{"formula": "adsorbate-free W (110) facet", "case": "surface W atom (bonded to 10 W, and to Si and Cl of the adsorbate; 0.1 Å above the adsorbate-free surface's top heavy atom; one of 2 alike) beside reacted SiH2Cl2 (split into SiH2 (on W) and 2 × Cl (on W)), coverage 0.88 × 10¹⁴ cm⁻²", "xc": "r²SCAN on r²SCAN+rVV10 geometries", "remark": "other products may be lower", "Bader atomic charge q(W) in the electronic ground state [e]": 0.13, "final-state partial charge on W from Bader analysis, including the charge of the core hole [e]": -0.47, "peak-to-peak variation of the initial-state tungsten 4f7/2 shift among like atoms [eV]": 0.11}